one HF molecule on free-standing graphene with a six-atom pore (one ring) / r²SCAN+rVV10 (remark: r2SCAN+rVV10 missed its lab check on the few such cases measured; the molecule can also react with the sheet) / energy of the physisorbed state relative to the separated adsorbate and surface -0.240 eV
amorphous InGaZnO₄ cooled from the melt at 3 K/ps, O atom (bonded to 1 In and 3 Zn; to 1 In and 4 Zn without the defect; 2.75 Å from the defect) at an O vacancy holding one H (charge -1; as H on metal; the missing O was bonded to 2 In and 1 Zn; nearest metals In at 1.8 Å, In at 1.9 Å, Zn at 2.2 Å, Ga at 3.3 Å and Zn at 3.5 Å) / r2SCAN (remark: not checked against measurements; a learned potential made the glass; it may ionize in a larger cell; metals trap two of the electrons, and in HSE06 such forms are almost never as stable as charge +1; without the cell's charged background, about 0.2 eV higher per unit of positive charge; with the core hole its sign may differ) / initial-state O 1s core-level binding energy shift relative to the O average in the defect-free film -0.24 eV / initial-state contribution to the O 1s binding energy shift, referenced to the same atom with no defect present -0.47 eV
Cl/GaAs(110) with 13.3 Cl atoms nm⁻² adsorbed on the originally clean surface, removal of one surface atom as GaCl3(g), periodic surface cell, 1.35 nm² in area / RPBE//r²SCAN+rVV10 (remark: not checked against measurements; a rebuilt layer, which a real surface needn't reach; an upper bound) / lowest-energy removal cost among the sites examined, any ligands taken off the surface -0.17 eV
β-PbF2(111), reaction PbBr* + F* → Pb vacancy + PbFBr(g) at a top Pb atom (originally bonded to 7 F), 1.35 nm² cell / RPBE//r²SCAN+rVV10 (remark: not checked against measurements; may include a rearrangement of the surface; the vacancy's form may be peculiar to r2SCAN+rVV10) / energy required for desorption of the etch product 1.79 eV
antiparallel bilayer of GaSe-type AlSe on GaSe sliding from AbbA BaaB to AbbA CbbC stacking, stacking sequence read from the bottom up, capital letters denote anions, lattice-matched by strain / LDA (remark: not checked against measurements) / a 3.701 Å / change in the vacuum-to-vacuum electric potential difference, top minus bottom 28.0 mV / half the magnitude of the change in 2D out-of-plane polarization on switching 0.124 pC/m / interlayer sliding barrier for sliding away from AbbA BaaB stacking 13.91 meV per unit cell / sliding barrier per area (out of AbbA BaaB stacking) 1.173 meV/Å² / energy barrier for interlayer sliding away from AbbA CbbC stacking 11.37 meV per unit cell
amorphous In-Ga-O with In:Ga = 1:1, O atom (neighbours In at 2.05 Å (which has 4 O), In at 2.16 Å (5 O), In at 2.31 Å (6 O), In at 2.35 Å (6 O); 2.18 Å from the defect) at an O vacancy (charge +2; the missing O was bonded to 3 In and 1 Ga; nearest metals In at 2.4 Å, In at 2.4 Å, Ga at 2.5 Å, In at 2.6 Å and Ga at 3.1 Å), convolved with a 1 eV broadening function, energies calibrated on the observed peak of ZnO / r²SCAN with a full core hole (remark: not checked against measurements; a learned potential made the glass; includes a lasting rearrangement of the glass) / absolute height of the 1st of 3 peaks in the oxygen K-edge absorption spectrum 1.26 Mb / X-ray absorption cross-section σ at the 2nd of 3 O K-edge peaks 0.61 Mb / σ_peak (O K-edge XAS, peak 3 of 3) 0.51 Mb
amorphous mixed oxide of indium, gallium and zinc in the atomic proportions 3:2:1, O atom (bonded to 2 In and 1 Ga; to 2 In, 1 Ga and 1 Zn without the defect; 1.80 Å from the defect) at interstitial H (charge -1; as a hydroxyl; nearest metals Zn at 2.4 Å, Ga at 2.4 Å, Ga at 2.5 Å, Ga at 2.7 Å and In at 2.9 Å) / HSE06 on r²SCAN geometries (remark: such values missed their lab check; a learned potential made the glass; metals trap two of the electrons, and in HSE06 such forms are almost never as stable as charge +1; includes a lasting rearrangement of the glass) / ¹⁷O NMR quadrupolar coupling parameter C_Q -3.89 MHz
baddeleyite (zirconium dioxide), complex formed by yttrium incorporated on the zirconium sublattice and niobium incorporated on the zirconium sublattice, charge +1, spin 1/2, about C1 symmetry, nucleus: O with 3 Zr at 2.03 to 2.17 Å, 2.77 Å from the atom with the most spin / HSE06 / p contribution to the site's PAW-sphere spin magnetisation 0.050 electrons
lead-doped R3m InGaZnO₄ with a dopant concentration of 1.4×10²¹ cm⁻³ (11.1% of the zinc sites), ordered uncharged dopants in a crystal with separate gallium and zinc layers, r2SCAN-optimized lattice of the undoped material, spin-orbit effects ignored / LAK on r²SCAN geometries (remark: not checked against measurements) / calculated in-gap impurity band centroid above the valence band edge 1.27 eV / calculated lower edge of the in-gap impurity band relative to the VBM 0.95 eV / calculated high-energy edge of the impurity band in the forbidden gap, measured from the top of the valence band 1.35 eV / electron occupancy of the impurity band in the bandgap 100 % / projection of the in-gap impurity band onto the Pb atom 28 % / weight on the first coordination shell of Pb of the impurity band (IB) within the bandgap 53 %
monoclinic gallium(III) oxide, complex formed by a vacant oxygen site and lithium incorporated on the gallium sublattice, charge -1, spin 1/2, on the O site with 3 Ga at a mean 1.91 Å and the Ga site with 6 O at a mean 2.00 Å, about C1 symmetry, nucleus: Ga with 3 O at 1.85 to 1.90 Å, with the most spin / HSE06 (remark: this charge is never the stable one) / nuclear quadrupole coupling constant (NQCC) of gallium-69 -11.8 MHz / EFG asymmetry parameter η 0.66 / Voronoi atomic spin population ρ 0.525 electrons / s-orbital spin population in the atom's PAW sphere 0.156 electrons / p contribution to the site's PAW-sphere spin magnetisation 0.135 electrons / d-projected spin magnetization within the atom's PAW sphere 0.005 electrons
V_O with added H near the a-Al₂O₃/a-InGa₃Zn₂O₈ interface, 1.2 Å from interface 1 on the amorphous Al₂O₃ side / HISS (remark: one site in one model; the defect moves or rebonds away from this site; not checked against measurements) / dissociation energy for release of a free H atom, E_F = E_CBM of a-InGa₃Zn₂O₈ 2.96 eV
bixbyite indium(III) oxide, palladium incorporated on the indium sublattice, charge 0, spin 1/2, on the In site with 6 O at a mean 2.18 Å, about Ci symmetry, nucleus: In with 6 O at 2.14 to 2.24 Å, 3.35 Å from the atom with the most spin, mean of 2 alike, the higher in axial coupling's size of 2 such / PBEsol on HSE06 geometries (remark: rough, as it's sensitive to the k-mesh; the isotropic part lacks core polarization) / ¹¹⁵In isotropic hyperfine constant -33.2 MHz / axial component of the ¹¹⁵In hyperfine tensor, (A∥ − a_iso)/2 1.59 MHz
sapphire (aluminum oxide), gold incorporated on the aluminum sublattice, total magnetic moment 2 μB for q = 0 and 1 μB for q = -1 / HSE06 (remark: such energies were too low in their lab check) / vertical emission energy for radiative capture of an electron by the defect in charge state 0 3.00 eV / vertical absorption energy for exciting an electron from the defect at charge -1 to the conduction band 5.78 eV / vertical PL energy, valence band hole captured by the defect at q = -1 2.33 eV / vertical optical ionization energy, hole to the valence band, initial charge state 0 5.11 eV
aq. reaction producing GeH₂F(OH) + SiH₄ from H₂O + GeH₂F(SiH₃), 1 M in pure H2O, no dissociation, no explicit solvent waters / PBE0-D3(BJ)/SMD//B3LYP-D4 (remark: checked against only a few measurements) / Gibbs free energy change for the reaction at 25 °C -22.0 kJ mol⁻¹
wurtzite GaN with 25% Sr and 25% Si on the cation sublattice, stress-free, Ga₂₄Sr₁₂Si₁₂N₄₈ SQS supercell, one configuration / r²SCAN+rVV10 / cell volume per cation 25.44 Å3 / c/a axial ratio 1.576 / average internal parameter u 0.3849
HF₂⁻-induced Si–O bond scission in Si(CH₃)(OH)₂–OSiH₃ (low-k OSG cluster model) in aqueous solution, 4 added explicit waters, c(etchant) = 1 mol/L, along the associative path / LC-ωPBE-D3(BJ)/SMD//B3LYP-D4 (remark: this method missed its lab check) / G(reactant complex) − G(separated reactants) at 25 °C 12.9 kJ mol⁻¹ / G_rel of the 1st TS (forming Si–F bond, 25 °C, zero at separated reactants) 55.2 kJ mol⁻¹ / free energy of the adduct intermediate relative to the isolated reactants at 25 °C 53.6 kJ mol⁻¹ / ΔG(separated reactants → TS2) for Si–O bond cleavage with transfer of hydrogen at 25 °C 60.1 kJ mol⁻¹ / relative Gibbs energy of the post-reaction complex (25 °C, separated reactants as zero) 23.8 kJ mol⁻¹
amorphous Ga-Zn-O with Ga:Zn = 1:1, Ga atom (neighbours O at 1.83 and 1.89 Å; H at 1.56 Å; nearest metal Zn at 2.54 Å; 1.56 Å from the defect) with the most spin in its sphere at an O vacancy with one H 2.5 Å away (charge 0; as H on metal; the missing O was bonded to 1 Ga and 2 Zn; the metals nearest to the vacant site are Ga at 1.6 Å, Zn at 1.7 Å, Zn at 2.3 Å, Ga at 3.2 Å and Ga at 3.4 Å) / HSE06 on r²SCAN geometries (remark: not checked against measurements; a learned potential made the glass; this method's Ga and In couplings were 30 to 70% too small in two measured radicals; the isotropic part lacks core polarization; this form is never the stable one in HSE06) / ⁶⁹Ga isotropic hyperfine coupling constant 693 MHz / ⁶⁹Ga principal hyperfine coupling (smallest in magnitude) 611 MHz / ⁶⁹Ga HFC tensor principal value of intermediate magnitude 615 MHz / ⁶⁹Ga hyperfine principal value (largest in magnitude) 854 MHz
a bilayer of GaSe-type GaInS2 (S-Ga-In-S from the bottom) on PtSe2 sliding from AbC AccA to AbC BaaB stacking, sites lettered from the bottom, anions in capitals, strained to a common lattice / rev-vdW-DF2 (remark: not checked against measurements) / a 3.723 Å / change in the vacuum-to-vacuum electric potential difference, top minus bottom -97.4 mV / half the magnitude of the change in 2D out-of-plane polarization on switching 0.431 pC/m
initially bare ZrN(100) after substitution of 4.8 N per nm², each by 3 Cl, periodic surface cell, 0.84 nm² in area / r²SCAN+rVV10 (remark: a rebuilt layer, which a real surface needn't reach; from a provisional projection) / mean ICOHP in the starting surface of the zirconium–nitrogen back bonds that remain intact, surface Zr subsequently bonded to 1 added Cl -3.19 eV / final-state average ICOHP of the unbroken back bonds to N of surface Zr atoms having 1 added Cl neighbours -3.47 eV
gas-phase dissociative ionization e⁻ + AlCl3(NMe3) → AlCl3⁺ + NMe3 + 2 e⁻ / CCSD(T)//ωB97X-D3(BJ) (remark: not checked against measurements) / thermodynamic threshold energy at 0 K 13.46 eV
threefold-coordinated Si site (two Si neighbors, one O neighbor) with H added to its dangling bond near the HfSiO₄/Si(001) boundary, 0.7 Å below the upper HfSiO₄/Si(001) interface (interface 1), in the Si / r2SCAN (remark: one site in one model; a lower structure may be missing; the same calculation in HSE06 missed its lab check) / BE w.r.t. interstitial H at 7.9 Å into Si (BE > 0 if bound, E_F = E_VBM of Si) 2.25 eV / energy released on capture of an interstitial H atom from 7.9 Å inside the Si with the Fermi level midway between the VBM and CBM of Si 2.68 eV / binding energy with respect to the hydrogen interstitial 7.9 Å deep in the silicon (positive when bound) for a Fermi level at the silicon conduction band edge 2.65 eV
hydroxylated wurtzite ZnO(0001) surface with 5.6 OH per nm² in bridge sites, surface Zn atom (bonded to 3 O, and to O of the adsorbate; 1.4 Å below the adsorbate-free surface's top heavy atom) beside the adsorbed product of the step OH* + MeOH → OMe* + H2O, θ = 0.92 nm⁻² / r²SCAN ΔSCF on r²SCAN+rVV10 geometries (remark: the slab has an unscreened polarization field; the slab's own field lowers the top's lines by roughly 0.2 eV against the substrate's; its calibration, in a metal, may not carry over; the product may have lower forms) / Zn 2p3/2 core-level binding energy (CLBE, from the surface's pre-adsorption vacuum level, aligned to one measured peak) 1024.33 eV
VN (vanadium mononitride) in P-6m2, no. 187, calcium diffusing by the vacancy mechanism, V-site substitutional–vacancy pair, vacancy also on the V site / RPBE on r²SCAN geometries (remark: not checked against measurements; a structure wasn't relaxed in its final electronic state) / E_b(solute–vacancy), with E_b > 0 for attraction 0.83 eV
hexagonal AlN (layered, basal planes fixed flat) with 18.8% Mg cation-site occupancy and a compensating N-site vacancy fraction of 6.25%, stress-free, Al₃₉Mg₉N₄₅ SQS supercell, one configuration / HSE06 on r²SCAN+rVV10 geometries (remark: not checked against measurements) / energy referenced to the wurtzite polymorph 84.6 meV per formula unit